Simulation summary

C2H4 adsorbed on amine-functionalized monoclinic HfO2(001) with bridging NH2 and bridging OH at 3.8 and 3.8 per nm², respectively (coverage 0.95 per nm², intact) was studied in ωB97M-V//r²SCAN+rVV10 (remark: not checked against measurements; the surface is metastable, as it has a lower form), where its E_ads (negative for stable adsorption) equals -0.39 eV.
Within r²SCAN+rVV10//rev-vdW-DF2, NH3 on C6H6-precovered Mo(321) (1.2 C6H6/nm²) (1.67 nm² cell) (remark: the same calculation in rev-vdW-DF2 missed its lab check on clean surfaces) is found to have an adsorption energy (negative values indicate binding) of -1.16 eV.
Al(N(CH3)2)2(EtCp) adsorbed on Al-terminated Ni2Al3(10-11) was studied in r²SCAN+rVV10//rev-vdW-DF2 (remark: the same calculation in rev-vdW-DF2 missed its lab check; an adsorbate's ring lies on the surface, and has nearly left its metal), where its adsorption energy (negative values indicate binding) equals -3.56 eV and its reaction energy to form it from solid aluminum and gaseous CH4, NH3 and H2 equals 8.14 eV.
Within RPBE//rev-vdW-DF2, an additional CO on Ir(111) already covered with 7.8 CO/nm² (1.03 nm² cell) (remark: the same calculation in rev-vdW-DF2 missed its lab check on clean surfaces; the layer rearranges into a higher form than its reference, and a lower one may exist) is found to have an adsorption energy (negative values indicate binding) of -0.95 eV and a weakening of adsorption relative to the clean surface (positive if weaker) of 0.84 eV.
HCOOH on EtCp-precovered Rh(111) (1.9 EtCp/nm²) (1.57 nm² cell) was studied in RPBE//rev-vdW-DF2 (remark: the same calculation in rev-vdW-DF2 missed its lab check on clean surfaces), where its adsorption energy (negative values indicate binding) equals 0.28 eV.
Within r²SCAN+rVV10, NH2 adsorbed on Ge(100)-(2×1), with one SH and one H on each dimer, and every SH on the same side of the row (coverage 0.78 per nm², intact) (remark: not checked against measurements; at best metastable, as a reacted form is lower in r2SCAN+rVV10; a bond of the surface opens) is found to have an E_ads (negative for stable adsorption) of -1.54 eV.
Within HSE06-D3//r²SCAN+rVV10, Ti(OMe)4 adsorbed on bare monoclinic ZrO2(-111) (coverage 0.75 per nm², intact) (remark: not checked against measurements; counts from the monomer, though the vapour can be largely dimers) is found to have an E_ads (negative for stable adsorption) of -3.88 eV.
Within optB88-vdW//rev-vdW-DF2, CH3CH2CH2CH3 on the (001) face of Al/Cu-terminated η2-CuAl in the b < c < a setting (remark: the same calculation in rev-vdW-DF2 missed its lab check) is found to have an adsorption energy (negative values indicate binding) of -0.48 eV and an E_f (vs. CH4(g), H2(g)) of 1.48 eV.